Computed values

crystal, symmetry, case, method, remark, net magnetic moment [μB per atom]
Mn4Co8ZnIn3, Pm-3m, "+1% biaxial strain in the (110) plane, other dimensions held", DFT (PBEsol), -, 1.04
Ag2Sb2MnSe6, C2/m, -, DFT (r2SCAN), -, 0.38
Nb4CrFeB4, P4/m, -, hybrid DFT (HSE06), -, 0.22
FeNi2Ge, Fm-3m, -, EV93, -, 0.82
MnOs6Ga6, Immm, -, TM, -, 0.53
Hf2Pt2Co2ZnGa, P-4m2, at 1.5 GPa, vdW-DF2, -, 0.28
Cs5CoSO2, P4/mmm, -, LDA+U, -, 0.22
Hf2TiCrN4, Imma, Imma order with 46% unlike pairs, hybrid DFT (HSE06), -, 0.23
BaIrPtO6, P312, -, LAK, -, 0.33
Cs4IrS4, C2/m, -, DFT-LDA, "not the ground state; doubtful: the run may have ended in a false, metastable or unconverged electronic or spin state", 0.00
Co7Sn, Fm-3m, on the lattice of Pd7Sn, DFT (r2SCAN), -, 1.59
Fe3CoAl4, P4/mmm, -, WC, -, 0.23